Computed values

When Al2In3SbAs4 (Cm) is calculated with MACE-MPA-0+D3(BJ) (machine-learned potential), the transverse speed of sound in a polycrystal is 2.158 km/s and the elastic Debye temperature is 240.1 K.

We ran r²SCAN on Ag3CuO4 (Fmmm) and found that its transverse speed of sound in a polycrystal is 1.139 km/s and its elastic Debye temperature is 162.3 K.

We ran PET-OMat-S (machine-learned potential) on AuAgPt8 (P2/m) and found that its transverse speed of sound in a polycrystal is 1.523 km/s and its elastic Debye temperature is 203.9 K.

When Pd2RbCs3Se4 (Cm) is calculated with SevenNet-l3i5+D3(BJ) (machine-learned potential), the transverse speed of sound in a polycrystal is 1.421 km/s and the elastic Debye temperature is 150.3 K.

When PdRbCsH4 (I-4m2) is calculated with HISS, the transverse speed of sound in a polycrystal is 1.300 km/s and the elastic Debye temperature is 151.7 K.

We ran EAM (force field) on PtAl3Cu2Ti4 (Amm2) and found that its transverse speed of sound in a polycrystal is 2.222 km/s and its elastic Debye temperature is 295.4 K.

We ran PET-OMat-S (machine-learned potential) on Zn6Cd4TeS3Se6 (Pm) and found that its transverse speed of sound in a polycrystal is 2.095 km/s and its elastic Debye temperature is 237.0 K.

We ran PET-OMat-S (machine-learned potential) on Ir3Rh3Pt2Al8 (Fmm2) and found that its transverse speed of sound in a polycrystal is 2.865 km/s and its elastic Debye temperature is 396.2 K.